Simulation summary

| Formula | Symmetry | Functional | Remark | Highest optical phonon frequency at Γ [cm⁻¹] |
|---|---|---|---|---|
| KPtIO6 | P312, #149 | r²SCAN | without LO-TO splitting | 669 |
| calcium pyrotantalate | Cmc21, #36 | r²SCAN | without LO-TO splitting | 877 |
| AuNb(PO4)2 | C2/m, #12 | r²SCAN | has imaginary modes; without LO-TO splitting | 1236 |
| CrNbF6 | I4/mmm, #139 | r2SCAN+U | has imaginary modes; without LO-TO splitting | 654 |
| In2AlVO6 | R3 | r2SCAN+U | without LO-TO splitting | 679 |
| MgV2O4 | Cm, #8 | r2SCAN+U | without LO-TO splitting | 685 |
| Y5Nb2O12 | C2/m, #12 | r²SCAN | without LO-TO splitting | 759 |
| Ba3Si2B6O16 | P-1, #2 | r²SCAN | without LO-TO splitting | 1385 |
| NaBaIrH6 | F-43m, #216 | r²SCAN | without LO-TO splitting | 2038 |
| Cu7Ag | Fm-3m, #225 | r²SCAN | without LO-TO splitting | 265 |
| Hf3O3N2 | Cmc21, #36 | r²SCAN | without LO-TO splitting | 821 |
| YCd4O(BO3)3 | Cm | r²SCAN | without LO-TO splitting | 1339 |
| BaErFe4O7 | C2 | r2SCAN+U | has imaginary modes; without LO-TO splitting | 646 |
| Bi3AsS3 | P21/m, #11 | r2SCAN+rVV10 | has imaginary modes; without LO-TO splitting | 305 |
| CoGe(BO3)2 | R-3 | r2SCAN+U | without LO-TO splitting | 1248 |
| CaLa2Ta2N6 | I4/mmm, #139 | r²SCAN | without LO-TO splitting | 776 |
| TmCoIn5 | P4/mmm | r²SCAN | without LO-TO splitting | 200 |
| NiSeO3 | Pnma | r2SCAN+U | without LO-TO splitting | 780 |
| cobalt trifluoride | I4/mcm, #140 | r2SCAN+U | has imaginary modes; without LO-TO splitting | 654 |
| PuOBr | P4/nmm | r²SCAN | without LO-TO splitting | 486 |
| Ba10Bi4O3 | I4/mmm | r2SCAN+rVV10 | without LO-TO splitting | 253 |
| BaAs2F8 | C2/m, #12 | r2SCAN+rVV10 | has imaginary modes; without LO-TO splitting | 677 |
| PbSn3Te4 | Cmmm, #65 | r2SCAN+rVV10 | has imaginary modes; without LO-TO splitting | 119 |
| TlYTe2 | R-3m, #166 | r2SCAN+rVV10 | without LO-TO splitting | 178 |
| silver(II) disulfate | P-1, #2 | r²SCAN | without LO-TO splitting | 1335 |
| Gd2VO4(AsO4) | I-4m2, #119 | r²SCAN | without LO-TO splitting | 902 |
| Ca3C3Se | P-6m2, #187 | r²SCAN | without LO-TO splitting | 1733 |
| Cr3Sn2Se8 | C2/m | r²SCAN | without LO-TO splitting | 276 |
| PtGeS3 | C2/m | r2SCAN+rVV10 | without LO-TO splitting | 430 |
| K2NdP5O15 | Cc, #9 | r²SCAN | without LO-TO splitting | 1318 |
| AuSbO3 | C2/m, #12 | r²SCAN | without LO-TO splitting | 702 |
| Ba3P4O13 | P-1 | r²SCAN | without LO-TO splitting | 1232 |